First-principles data

Calculations on Se₂S in P1, No. 1 with r2SCAN+rVV10 (remark: doubtful) yield a hole mass (harmonic mean over directions) of 1.361 m_e.
Calculations on Au₅Ge in C2/m, No. 12 (on the lattice of Pt5Ge) with DFT (PBEsol) yield a density of states within about 0.2 eV of the Fermi level of 0.336 states/eV per atom.
With r2SCAN meta-GGA, we obtain for CrZn3 in I4/mmm (spins ferromagnetic) a density of states within about 0.4 eV of the Fermi level of 0.410 states/eV per atom, a spin polarisation near the Fermi level of -12.89 % and a largest spin moment on one atom of 3.489 μB.
Calculations on Mg₂ScMoO₆ in C2/m, No. 12 with HSE06 hybrid DFT (remark: doubtful) yield a magnetic moment of 0.10 μB per atom.
Calculations on Ga2BiSbO8 in Immm with HSE06 hybrid DFT yield a calculated band gap of 1.56 eV.
With DFT-LDA, we obtain for Nb₃TaTi₄ in P4/mmm, No. 123 (remark: doubtful: it includes the strain energy of another functional's geometry) a formation energy of 0.09 eV per atom.
With EAM (force field), we obtain for TaTiPtAl₃ in P-6m2, No. 187 (remark: doubtful: it relaxed to a cell whose proportions differ from the given one's by over 8%) a volume of 16.7 Å³ per atom.
With PET-MAD-S 1.6 (machine-learned potential), we obtain for BaRa2In3Si3H3 in R3 a bulk modulus of 43 GPa.